DFT results

r2SCAN gives Ti$_{2}$Co$_{3}$Ni$_{3}$ in Pmmm, no. 47 a unscreened plasma energy of free electrons of 3.32 eV, a least unscreened plasma energy over polarisations of 3.19 eV, a lowest plasmon of 13.32 eV, a sunlight absorbed by an opaque piece of 38 %, a daylight through a 10 nm film of 9 % and a width of hyperbolic range of 0.00 eV.
r2SCAN gives Sc2TaPt9 in P4/mmm a unscreened plasma energy of free electrons of 3.10 eV, a least unscreened plasma energy over polarisations of 2.95 eV, a lowest plasmon of 12.42 eV, a sunlight absorbed by an opaque piece of 44 %, a daylight through a 10 nm film of 11 % and a width of hyperbolic range of 0.00 eV.
r2SCAN predicts that Y$_{3}$Pd$_{2}$Zn in P4/mmm, no. 123 has a unscreened plasma energy of free electrons of 4.54 eV, a least unscreened plasma energy over polarisations of 3.23 eV, a lowest plasmon of 11.51 eV, a plasmonic quality −ε1/ε2 at 633 nm of 0.55, a sunlight absorbed by an opaque piece of 40 % and a daylight through a 10 nm film of 47 %.
r2SCAN predicts that V$_{2}$CuAl in P4/mmm, no. 123 has a unscreened plasma energy of free electrons of 3.50 eV, a least unscreened plasma energy over polarisations of 2.96 eV, a lowest plasmon of 17.20 eV, a sunlight absorbed by an opaque piece of 47 %, a daylight through a 10 nm film of 16 % and a width of hyperbolic range of 0.00 eV.
r2SCAN gives BaYPd$_{2}$As$_{2}$ in P$\bar{3}$m1, no. 164 a unscreened plasma energy of free electrons of 3.58 eV, a least unscreened plasma energy over polarisations of 0.48 eV, a lowest plasmon of 12.68 eV, a sunlight absorbed by an opaque piece of 54 %, a daylight through a 10 nm film of 35 % and a width of hyperbolic range of 0.46 eV.
r2SCAN predicts that ScHfCu6 in Pmm2 has a unscreened plasma energy of free electrons of 4.31 eV, a least unscreened plasma energy over polarisations of 3.88 eV, a lowest plasmon of 13.72 eV, a plasmonic quality −ε1/ε2 at 633 nm of 0.04, a sunlight absorbed by an opaque piece of 40 % and a daylight through a 10 nm film of 32 %.
r2SCAN predicts that FeRuRhSn in F-43m has a unscreened plasma energy of free electrons of 4.08 eV, a lowest plasmon of 8.88 eV, a sunlight absorbed by an opaque piece of 47 %, a daylight through a 10 nm film of 16 % and a mean interband ε2 from 800 to 2500 nm of 15.
r2SCAN gives SrRu2Zn2C in P4/mmm a unscreened plasma energy of free electrons of 2.97 eV, a lowest plasmon of 14.41 eV, a sunlight absorbed by an opaque piece of 50 %, a daylight through a 10 nm film of 29 %, a width of hyperbolic range of 0.00 eV and a mean interband ε2 from 800 to 2500 nm of 26.
r2SCAN gives Pd$_{15}$AgSn$_{4}$ in P4/mmm, no. 123 a unscreened plasma energy of free electrons of 2.56 eV, a least unscreened plasma energy over polarisations of 1.94 eV, a plasmonic quality −ε1/ε2 at 633 nm of 0.28, a sunlight absorbed by an opaque piece of 35 %, a daylight through a 10 nm film of 18 % and a width of hyperbolic range of 0.00 eV.
r2SCAN gives CaZnSi in Pnma a unscreened plasma energy of free electrons of 1.89 eV, a least unscreened plasma energy over polarisations of 1.58 eV, a lowest plasmon of 13.97 eV, a sunlight absorbed by an opaque piece of 50 %, a daylight through a 10 nm film of 16 % and a width of hyperbolic range of 0.08 eV.
r2SCAN predicts that Sr$_{5}$Pt$_{2}$In in I4/mcm, no. 140 has a unscreened plasma energy of free electrons of 1.84 eV, a least unscreened plasma energy over polarisations of 1.78 eV, a lowest plasmon of 9.29 eV, a plasmonic quality −ε1/ε2 at 633 nm of 0.13, a sunlight absorbed by an opaque piece of 47 % and a daylight through a 10 nm film of 35 %.
r2SCAN gives Sc$_{4}$GePTe$_{2}$ in P2/m, no. 10 a unscreened plasma energy of free electrons of 3.17 eV, a least unscreened plasma energy over polarisations of 2.46 eV, a lowest plasmon of 16.77 eV, a sunlight absorbed by an opaque piece of 60 %, a daylight through a 10 nm film of 39 % and a width of hyperbolic range of 0.08 eV.
r2SCAN gives Mg$_{6}$Sb$_{2}$N in Fm$\bar{3}$m, no. 225 a unscreened plasma energy of free electrons of 3.43 eV, a lowest plasmon of 13.67 eV, a sunlight absorbed by an opaque piece of 51 %, a daylight through a 10 nm film of 27 % and a mean interband ε2 from 800 to 2500 nm of 15.
r2SCAN predicts that Pr$_{2}$Co$_{2}$Al in C2/c, no. 15 has a unscreened plasma energy of free electrons of 1.81 eV, a least unscreened plasma energy over polarisations of 1.52 eV, a lowest plasmon of 12.88 eV, a plasmonic quality −ε1/ε2 at 633 nm of 0.11, a sunlight absorbed by an opaque piece of 39 % and a daylight through a 10 nm film of 19 %.
r2SCAN predicts that CoNiZnGe in F$\bar{4}$3m, no. 216 has a unscreened plasma energy of free electrons of 6.14 eV, a lowest plasmon of 18.73 eV, a sunlight absorbed by an opaque piece of 44 %, a daylight through a 10 nm film of 29 % and a mean interband ε2 from 800 to 2500 nm of 9.7.
r2SCAN gives LaPd$_{9}$Bi$_{2}$ in P4/mmm, no. 123 a unscreened plasma energy of free electrons of 3.04 eV, a least unscreened plasma energy over polarisations of 2.39 eV, a lowest plasmon of 19.83 eV, a plasmonic quality −ε1/ε2 at 633 nm of 0.03, a sunlight absorbed by an opaque piece of 42 % and a daylight through a 10 nm film of 19 %.
r2SCAN predicts that HfNiPt in P4/nmm, no. 129 has a unscreened plasma energy of free electrons of 3.88 eV, a least unscreened plasma energy over polarisations of 3.10 eV, a lowest plasmon of 14.66 eV, a sunlight absorbed by an opaque piece of 38 %, a daylight through a 10 nm film of 14 % and a width of hyperbolic range of 0.00 eV.
r2SCAN gives Pd$_{2}$Pt$_{3}$Ag in P4/mmm, no. 123 a unscreened plasma energy of free electrons of 6.10 eV, a least unscreened plasma energy over polarisations of 4.86 eV, a plasmonic quality −ε1/ε2 at 633 nm of 0.89, a sunlight absorbed by an opaque piece of 24 %, a daylight through a 10 nm film of 21 % and a width of hyperbolic range of 0.00 eV.
r2SCAN gives Ta$_{2}$PtAl in Immm, no. 71 a unscreened plasma energy of free electrons of 5.76 eV, a least unscreened plasma energy over polarisations of 3.47 eV, a lowest plasmon of 21.03 eV, a plasmonic quality −ε1/ε2 at 633 nm of 0.10, a sunlight absorbed by an opaque piece of 39 % and a daylight through a 10 nm film of 23 %.
r2SCAN gives ordered Hf$_{0.5}$Zr$_{0.5}$CuSi$_{2}$ in P4mm, no. 99 a unscreened plasma energy of free electrons of 4.35 eV, a least unscreened plasma energy over polarisations of 3.50 eV, a lowest plasmon of 18.21 eV, a sunlight absorbed by an opaque piece of 45 %, a daylight through a 10 nm film of 22 % and a width of hyperbolic range of 0.00 eV.
r2SCAN gives Y$_{3}$AsS$_{2}$ in Immm, no. 71 a unscreened plasma energy of free electrons of 5.58 eV, a least unscreened plasma energy over polarisations of 5.42 eV, a lowest plasmon of 2.10 eV, a width of clear window above plasmon of 0.12 eV, a plasmonic quality −ε1/ε2 at 633 nm of 1.3 and a sunlight absorbed by an opaque piece of 40 %.
r2SCAN predicts that Sc4Pb2N in I4/mmm has a unscreened plasma energy of free electrons of 2.04 eV, a least unscreened plasma energy over polarisations of 1.89 eV, a lowest plasmon of 14.55 eV, a sunlight absorbed by an opaque piece of 53 %, a daylight through a 10 nm film of 28 % and a width of hyperbolic range of 0.00 eV.
r2SCAN predicts that Ba4Au in Pm-3m has a unscreened plasma energy of free electrons of 1.99 eV, a lowest plasmon of 3.68 eV, a width of clear window above plasmon of 0.05 eV, a plasmonic quality −ε1/ε2 at 633 nm of 1.1, a sunlight absorbed by an opaque piece of 39 % and a daylight through a 10 nm film of 53 %.
r2SCAN predicts that YNiC$_{2}$ in Amm2, no. 38 has a unscreened plasma energy of free electrons of 3.22 eV, a least unscreened plasma energy over polarisations of 1.89 eV, a lowest plasmon of 15.72 eV, an interband onset of 0.40 eV, a sunlight absorbed by an opaque piece of 58 % and a daylight through a 10 nm film of 35 %.
r2SCAN gives FeCoRuAl in F-43m a unscreened plasma energy of free electrons of 4.10 eV, a lowest plasmon of 19.06 eV, a sunlight absorbed by an opaque piece of 44 %, a daylight through a 10 nm film of 11 % and a mean interband ε2 from 800 to 2500 nm of 19.
r2SCAN predicts that Au$_{2}$ZnSb in R$\bar{3}$m, no. 166 has a unscreened plasma energy of free electrons of 8.12 eV, a least unscreened plasma energy over polarisations of 7.62 eV, a lowest plasmon of 9.44 eV, a plasmonic quality −ε1/ε2 at 633 nm of 1.1, a sunlight absorbed by an opaque piece of 19 % and a daylight through a 10 nm film of 18 %.
r2SCAN gives Y$_{3}$In$_{4}$ in R$\bar{3}$, no. 148 a unscreened plasma energy of free electrons of 2.72 eV, a least unscreened plasma energy over polarisations of 2.54 eV, a lowest plasmon of 12.43 eV, a plasmonic quality −ε1/ε2 at 633 nm of 0.17, a sunlight absorbed by an opaque piece of 39 % and a daylight through a 10 nm film of 23 %.
r2SCAN+rVV10 predicts that PtSbSe$_{4}$ in C2/m, no. 12 has a unscreened plasma energy of free electrons of 2.22 eV, a least unscreened plasma energy over polarisations of 1.95 eV, a lowest plasmon of 19.37 eV, an interband onset of 0.33 eV, a sunlight absorbed by an opaque piece of 58 % and a daylight through a 10 nm film of 27 %.
r2SCAN gives MgMoRu$_{2}$ in P4/mmm, no. 123 a unscreened plasma energy of free electrons of 4.37 eV, a least unscreened plasma energy over polarisations of 2.76 eV, a lowest plasmon of 13.43 eV, a sunlight absorbed by an opaque piece of 40 %, a daylight through a 10 nm film of 13 % and a width of hyperbolic range of 0.00 eV.
r2SCAN gives ZrMoP in Pnma a unscreened plasma energy of free electrons of 4.01 eV, a least unscreened plasma energy over polarisations of 3.11 eV, a lowest plasmon of 20.64 eV, a sunlight absorbed by an opaque piece of 41 %, a daylight through a 10 nm film of 22 % and a width of hyperbolic range of 0.00 eV.
r2SCAN predicts that Fe$_{5}$Ni in Cmmm, no. 65 has a unscreened plasma energy of free electrons of 6.42 eV, a least unscreened plasma energy over polarisations of 6.13 eV, a lowest plasmon of 16.04 eV, a plasmonic quality −ε1/ε2 at 633 nm of 0.23, a sunlight absorbed by an opaque piece of 36 % and a daylight through a 10 nm film of 24 %.
r2SCAN predicts that LaPdZn$_{2}$Al in Imm2, no. 44 has a unscreened plasma energy of free electrons of 5.13 eV, a least unscreened plasma energy over polarisations of 4.17 eV, a lowest plasmon of 12.50 eV, a plasmonic quality −ε1/ε2 at 633 nm of 0.58, a sunlight absorbed by an opaque piece of 32 % and a daylight through a 10 nm film of 31 %.